Simulation summary

Compound & System & Method & Remark & NQCC C_Q for Ga-71 [MHz] & EFG asymmetry parameter η \\
\hline
InGaZnO$_4$ (amorphous, low density, 5.24 g/cm³) & Ga atom (with a share of the trapped electrons; neighbours O at 1.88, 1.90 and 1.96 Å; nearest metal Zn at 2.51 Å; 1.62 Å from the defect) at an O vacancy (charge 0; the missing O was bonded to 2 In, 1 Ga and 1 Zn; nearest metals Ga at 1.6 Å, Zn at 1.7 Å, In at 2.5 Å, In at 3.2 Å and Ga at 3.8 Å) & LAK on r²SCAN geometries & such values missed their lab check; a learned potential made the glass & -21.6 & 0.57 \\